Within r²SCAN+SOC, the Pt-Au compound PtAu$_{4}$ [No. 87] (under biaxial strain of +1.5% in the (100) plane) is found to have a mean atomic volume of 17.0 Å^3/atom.

Within SevenNet-0 (machine-learned potential), the Nb-Ru-Al compound NbRu$_{4}$Al$_{3}$ [No. 47] is found to have a mean atomic volume of 14.2 Å^3/atom.

AuGeAs [R3m] was studied in r2SCAN, where its mean atomic volume equals 24.2 Å^3/atom.

NaCuC$_{2}$ (sodium copper carbide) [No. 123] was studied in r2SCAN, where its mean atomic volume equals 17.0 Å^3/atom.

Cs$_{2}$NaHgF$_{6}$ (cesium sodium mercury fluoride) [No. 225] (at a pressure of 4 GPa) was studied in MS2, where its mean atomic volume equals 16.9 Å^3/atom.

TiNb$_{2}$WN$_{4}$ (titanium niobium tungsten nitride) [No. 156] was studied in HSE06, where its mean atomic volume equals 10.2 Å^3/atom.

In$_{3}$GaP$_{2}$Sb$_{2}$ [No. 25] was studied in rSCAN, where its mean atomic volume equals 28.6 Å^3/atom.

Ru2GeZn [P4/mmm] was studied in r2SCAN, where its mean atomic volume equals 13.5 Å^3/atom.

Within HISS, the Lu-Mn-Co compound Lu$_{2}$MnCo$_{2}$ [No. 71] (remark: doubtful) is found to have a mean atomic volume of 20.7 Å^3/atom.

BaGeF [No. 166] was studied in vdW-DF2, where its mean atomic volume equals 26.3 Å^3/atom.

PbSnSeS [No. 25] (under biaxial strain of +1% in the (100) plane) was studied in r2SCAN, where its mean atomic volume equals 27.8 Å^3/atom.

Within r2SCAN, NaGeH [No. 11] is found to have a mean atomic volume of 17.5 Å^3/atom.

YAlB (yttrium aluminum boride) [No. 63] was studied in PET-OMat-S (machine-learned potential), where its mean atomic volume equals 17.6 Å^3/atom.

Within HSE06, Au$_{2}$Sc$_{2}$SeS$_{3}$ [No. 8] is found to have a mean atomic volume of 26.2 Å^3/atom.

the W-Mo-Co compound W$_{3}$MoCo$_{2}$ [No. 42] was studied in PBEsol, where its mean atomic volume equals 13.8 Å^3/atom.

Within LDA, IrSnTe$_{4}$ (iridium tin telluride) [No. 2] is found to have a mean atomic volume of 26.7 Å^3/atom.